Calculated properties

1. indium gallium selenide (InGa3Se4) in No. 156, neutral V_{Se} (site 4 of 4), 32-atom cell: LDA calculated widest gap near the Fermi level 0.422 eV, calculated gap between filled and empty levels 0.422 eV